## Nb2CuAl (Pmmm), Cu-site Zn, doped with 25% zinc and biaxially strained by +1% in the (001) plane (tetragonal {100})
PBEsol results
electronic density of states near the Fermi level (within about 0.4 eV): 0.612 states/eV per atom

## C15 CaRh2
r²SCAN results
electronic density of states near the Fermi level (within about 0.4 eV): 0.905 states/eV per atom